With r2SCAN+rVV10, we obtain for Rb2SnAs2 (Ibam) a band gap pressure coefficient of 140 meV/GPa, a computed ∂E_g/∂(ln V) of -2.96 eV, a computed logarithmic volume derivative of the minimum direct bandgap of -3.67 eV and a K of 21.2 GPa.
With r2SCAN+rVV10, we obtain for Mg1 Np1 Rb2 S4 (P2/m) a m*_DOS (electrons) of 9.4 m0, an effective density of states in the conduction band at 300 K of 7.2e+20 cm⁻³, a separation between the lowest conduction band and the next one of the same spin of 0.03 eV, an effective hole mass of 2.9 m0, a hole DOS mass m_dh of 3.6 m0 and a VB effective density of states at 300 K of 1.7e+20 cm⁻³.